At the HSE06 on r2SCAN geometries level, an O atom (bonded to 2 In and 2 Zn at 1.97 to 2.30 Å) in InGaZnO₄ quenched into the amorphous state at 3 K ps⁻¹ (defect-free, quenched sample 3) (remark: such values missed their lab check; a learned potential made the glass) shows a ¹⁷O C_Q of 2.43 MHz.